DFT results

r²SCAN predicts that O₈Ta₂Zn₃ in C2/c has an ε(0) of 13.9.
r²SCAN predicts that marcasite-type FeP2 in Pnnm has an ε(0) of 30.4.
r²SCAN predicts that Mg2Pd3O8 in C2/m has an ε(0) of 10.7.
r²SCAN gives BaCaO₇V₂ in Pnma an ε(0) of 12.7.
r2SCAN and r2SCAN+rVV10 predicts that C₈H₁₄O₁₂Sr₂ in P2₁/c has an ε(0) of 5.1.
r2SCAN and HSE06 gives Mn(IO₃)₂ (manganese iodate) in P2₁ an ε(0) of 7.7.
r²SCAN gives clinopyroxene CaGe₂O₆Zn an ε(0) of 10.1.
r²SCAN predicts that CuO₃Y in Pnma has an ε(0) of 16.9.
r²SCAN gives F₅RbS in Pnma an ε(0) of 6.6.
r²SCAN predicts that CaO₅Ti₂ in Pmmn has an ε(0) of 11.8.
r2SCAN+U and HSE06 predicts that Sr4CoO6 in R-3c has an ε(0) of 15.5.
r²SCAN predicts that CdAl4P4Se in R3m has an ε(0) of 9.7.